DFT results

| compound | system | functional | remark | result |
|---|---|---|---|---|
| coherent Si<sub>0.5</sub>Ge<sub>0.5</sub>/Si(001) heterostructure with Si<sub>0.5</sub>Ge<sub>0.5</sub> strained to the substrate | Si vacancy (charge 0; 7.7 Å into the Si0.5Ge0.5 from the interface; nearest its centre are Ge at 2.0 Å, Si at 2.1 Å and Si at 2.1 Å) in a stack | PBEsol on HSE06 geometries | atoms' shifts narrowly missed their lab check; one small model of the interface | initial-state contribution to the defect-induced Ge 2p binding-energy shift of an atom 2.0 Å from the defect's center 0.09 eV; mean initial-state Si 2p core-level shift (CLS) in binding energy due to the defect for 2 atoms at 2.1 Å from its centre 0.40 eV; initial-state contribution to the defect-induced Ge 2p binding-energy shift of an atom 2.1 Å from the defect's center 0.02 eV; initial-state contribution to the defect-induced Si 2p binding-energy shift of an atom 3.5 Å from the defect's center 0.31 eV; mean initial-state Ge 2p core-level shift (CLS) in binding energy due to the defect for 2 atoms at 3.5 Å from its centre 0.11 eV; initial-state contribution to the defect-induced Si 2p binding-energy shift of an atom 3.6 Å from the defect's center 0.26 eV |
| Si<sub>0.5</sub>Ge<sub>0.5</sub>(001) channel strained to Si with HfO<sub>2</sub>/SiO<sub>2</sub> as gate dielectric | interstitial H (charge +1; 8.1 Å into the Si0.5Ge0.5 from the Si0.5Ge0.5/SiO2 interface at the channel's lower face; nearest its centre are H at 0.0 Å, Si at 1.6 Å and Ge at 1.7 Å) in a stack | PBEsol on HSE06 geometries | atoms' shifts narrowly missed their lab check; one small model of the interface; the alloy is an ordered stand-in; includes a wider rearrangement of the stack; atoms move off their sites | initial-state contribution to the defect-induced Ge 2p binding-energy shift of an atom 4.2 Å from the defect's center 0.21 eV |
| SiO<sub>2</sub>/strained-Si<sub>0.75</sub>Ge<sub>0.25</sub>(001) (in-plane lattice constant of Si) | O vacancy (charge 0; 1.8 Å into the amorphous SiO2 from the interface; nearest its centre are Si at 1.4 Å, Si at 1.4 Å and O at 2.4 Å) in a stack | PBEsol on HSE06 geometries | atoms' shifts narrowly missed their lab check; one small model of the interface; the alloy is an ordered stand-in | initial-state contribution to the defect-induced Ge 2p binding-energy shift of an atom 3.0 Å from the defect's center 0.06 eV; defect-induced ΔE<sub>B</sub>(Si 2p) (initial state, one atom 3.3 Å from the defect center, lower of 2 distinct values there) -0.12 eV; defect-induced Si 2p core-level binding energy shift (initial-state approximation, single atom at 3.3 Å from the defect centre, higher-valued of 2 groups there) 0.11 eV; initial-state contribution to the defect-induced O 1s binding-energy shift of an atom 3.3 Å from the defect's center 0.05 eV; initial-state contribution to the defect-induced O 1s binding-energy shift of an atom 3.6 Å from the defect's center -0.08 eV; mean initial-state Si 2p core-level shift (CLS) in binding energy due to the defect for 2 atoms at 3.7 Å from its centre -0.03 eV |